Calculated properties

Compound	Space group	Theory	Result
Y5NiZn4	P4/mmm	DFT (r2SCAN)	interband ε<sub>2</sub> at 0.5 eV 50; interband ε<sub>2</sub> at 0.75 eV 30; interband ε<sub>2</sub> at 1 eV 24; interband ε<sub>2</sub> at 1.25 eV 14; interband ε<sub>2</sub> at 1.5 eV 14; interband ε<sub>2</sub> at 2 eV 14
SmIr3B2	P6/mmm	DFT (r2SCAN)	5d orbital population per Sm atom (occupied states) 2.2; normalized first moment of the occupied Sm 5d projected density of states about E<sub>F</sub> -3.37 eV; 5d orbital population per Ir atom (occupied states) 7.8; normalized first moment of the occupied Ir 5d projected density of states about E<sub>F</sub> -3.69 eV; 2p orbital population per B atom (occupied states) 2.5; normalized first moment of the occupied B 2p projected density of states about E<sub>F</sub> -5.00 eV
PuSrO<sub>3</sub>	Imma	r2SCAN shifted to the HSE06 gap	threshold energy for direct absorption of 1 per micrometer 3.42 eV; computed onset–gap separation (E<sub>onset</sub> − E<sub>gap</sub>) 0.33 eV; threshold energy for direct absorption of 10 per micrometer 3.48 eV; direct optical absorption coefficient α at λ = 589 nm 0.00 per μm; ideal solar cell efficiency η (thickness L = 0.5 μm, direct absorption) 1.4 %
Ag<sub>2</sub>Pd<sub>3</sub>S	P4<sub>1</sub>32	DFT (r2SCAN)	optical dielectric constant (real part, 633 nm) 4.7; imaginary dielectric function ε<sub>2</sub>(633 nm) 12
CoYGe<sub>3</sub>	I4mm	DFT (r2SCAN)	mean net atomic charge of Y from Bader analysis 1.72 e; mean net atomic charge of Co from Bader analysis -0.54 e; mean net atomic charge of Ge from Bader analysis -0.40 e
Zr3Ru	P4/mmm	DFT (r2SCAN)	N(E<sub>F</sub>) 0.87 per eV per atom
Co<sub>3</sub>(AsO<sub>4</sub>)<sub>2</sub>·8H<sub>2</sub>O	C2/m	r2SCAN+U+rVV10	E<sub>form</sub> -1.2 eV atom⁻¹
C<sub>13</sub>H<sub>9</sub>Cl<sub>2</sub>N<sub>5</sub>OS<sub>2</sub>	P-1	r2SCAN+rVV10	splitting of the top two valence bands 0.14 eV